crystal & symmetry & method & remark & formation energy from the elements [eV/atom] \\
\hline
strontium calcium zirconium oxide (Sr$_{3}$CaZr$_{4}$O$_{12}$) & #111 & MACE-MPA-0+D3(BJ) (machine-learned potential) & - & -3.5 \\
ZrNi6Si4 & P-6m2 & r²SCAN & - & -0.7 \\
Hf-Pd-Cu compound Hf$_{2}$PdCu$_{2}$ & #127 & r²SCAN+D3(BJ)-ATM & - & -0.3 \\
V$_{2}$Pt$_{3}$Se$_{5}$Te$_{5}$ & #8 & rVV10 & - & -0.4 \\
CaCo$_{2}$SiGe & #107 & PET-OMat-S (machine-learned potential) & - & -0.5 \\
Zn$_{5}$S$_{2}$SeTe$_{2}$ & #160 & r²SCAN+SOC & doubtful: it includes the strain energy of another functional's geometry & -0.7 \\
In6TeSe2S12 & I4/m & r²SCAN & - & -0.5 \\
barium strontium chloride (BaSrCl$_{4}$) & #166 & GGA-PBEsol & - & -2.6 \\
Rh-In compound Rh$_{3}$In$_{4}$ & #166 & vdW-DF-cx & doubtful: it includes the strain energy of another functional's geometry & -0.4 \\
yttrium iridium antimonide (Y$_{5}$Ir$_{2}$Sb) & #140 & r²SCAN & - & -0.9 \\
SnGe$_{3}$Pb$_{5}$C & #160 & HSE06 & doubtful: it includes the strain energy of another functional's geometry & 0.5 \\
Pb$_{2}$CdSe$_{2}$Te & #164 & LAK & doubtful: it includes the strain energy of another functional's geometry & -0.6 \\